Calculated properties

Compound; Space group; Functional; Lowest zone-centre optic mode frequency (negative when imaginary) [cm-1]
AlGa2Ca4; R-3m, #166; MACE-MPA-0 (machine-learned potential); 79.54
OsSrO3; C2/m, #12; MACE-MPA-0 (machine-learned potential); 85.28